r2SCAN gives the (11-2) surface of La2PtGe (P21/m) a work function φ of 3.2 eV. r²SCAN+rVV10 predicts that the Sn2InZn8BiO8(001) surface (Cm, monoclinic) has a surface energy σ of 1.1 J m⁻². r²SCAN+rVV10 gives ZrTmKSe4 (Pnma, orthorhombic) (remark: 4f moments left out) a magnetization M of 0.0 μB/atom. DD-RSH-CAM with spin-orbit coupling predicts that alacranite (As8S9) (P2/c, monoclinic) has a calculated DD-RSH-CAM direct–fundamental gap difference E_g,dir − E_g of 0.00 eV. r2SCAN predicts that the Nb9Rb4O16(001) surface (Cm, monoclinic) has a surface energy σ of 0.2 J m⁻². r2SCAN gives IrInO4 (Cmmm, orthorhombic) a formation enthalpy of -1.2 eV/atom. r2SCAN predicts that Cs20Li2Cu8GeNb8MoTe40 (C2, monoclinic) has a volume of 41 Å3/atom. HSE06 predicts that TiZn5Li2S8 (P-4, tetragonal) has a calculated band gap of 1.6 eV. r2SCAN gives CaMg3Ni2H8 (P-1) a volume of 10 Å3/atom. r2SCAN gives the (0001) surface of Ni3Ga3Ge2 (R3m) (no spin) a surface energy σ of 1.2 J m⁻². the study of a defect (r²SCAN, against HSE06's band edges, with one trapped carrier's self-interaction removed) predicts that a beryllium atom occupying an aluminum lattice site (Be_Al) in Al7GaAg4Na4O16 (P3m1, trigonal) has a dopant formation energy at mid-gap of 1.60 eV. r2SCAN predicts that GeAs (C2/m) has a formation enthalpy of -0.1 eV/atom. r2SCAN gives Zr6PdMg11O24 (Cm, monoclinic) a magnetization M of 0.0 μB/atom. r2SCAN gives Cu10Ni5C2 (P-3m1, trigonal) a formation enthalpy of 0.1 eV/atom. r²SCAN+rVV10 predicts that In17GdAs6Se36 (P1, triclinic) has a volume of 27 Å3/atom. Measurements on TiO2 (phase not stated) find a band gap of 3.2 eV. HSE06 predicts that TiO2 (Pbca, orthorhombic) has a calculated band gap of 3.7 eV. r²SCAN+rVV10 predicts that KRh2Sb2 (Pnma) has a B_0 of 82 GPa. r2SCAN predicts that Mg3TeSe2 (P-3m1) has a calculated band gap of 1.1 eV. r2SCAN gives Mn2Fe5O2N6 (R3m) a formation enthalpy of -0.5 eV/atom. r2SCAN predicts that Cr2C3N6 (R-3c, rhombohedral) has a magnetization M of 0.5 μB/atom. r2SCAN gives Cu4Pd3 (R-3m, rhombohedral) a volume of 13 Å3/atom. r2SCAN gives TaScO4 (Cmmm, orthorhombic) a mass per unit volume of 6.76 g/cm³, a formation energy with respect to competing phases of 52 meV atom⁻¹ and a cohesive energy of 7.32 eV/atom. r²SCAN+rVV10 predicts that the ThCs2Cl4F2(110) surface (C2/m, monoclinic) has an ionization energy of 7.0 eV. r2SCAN gives the WV2(11-20) surface (P-3m1, trigonal) a work function φ of 4.8 eV.